Q: What does WC give for Hf2VTaSi4 [Pmmm]?
A: The DOS within ~0.2 eV of E<sub>F</sub> is 0.539 states/eV per atom.

Task: estimate the PBEsol result for Ta3WC2 [P3m1].
Answer: DOS within ~0.4 eV of E<sub>F</sub> 0.311 states/eV per atom

Q: What does HSE06@PBE give for monoclinic Ag<sub>3</sub>LiCl<sub>4</sub> [No. 12] (-1.5% biaxial strain in the (001) plane)?
A: The theoretical smallest direct gap is 3.010 eV.

Q: What does SevenNet-0 (machine-learned potential) give for tetragonal Y<sub>2</sub>Si<sub>3</sub>N<sub>4</sub>O<sub>3</sub> [No. 113]?
A: The formation enthalpy is -2.13 eV/atom.

Task: estimate the PBE+U result for cubic Ni<sub>5</sub>MnO<sub>8</sub> [No. 216].
Answer: net magnetization 0.93 μ_B/atom

Q: What does LDA give for BiNbC2 [P63mc]?
A: The cell volume per atom is 18.4 Å3/atom.

Task: estimate the RPBE result for Na2ClI [R-3m].
Answer: cell volume per atom 31.1 Å3/atom

Q: What does PBE+D3 give for monoclinic zinc metasilicate [No. 8] (remark: doubtful: it includes the strain energy of another functional's geometry)?
A: The formation enthalpy is -2.01 eV/atom.
In the lab, ZnSiO3 (phase not stated) shows a formation enthalpy of -306.95 kcal/mol (298 K).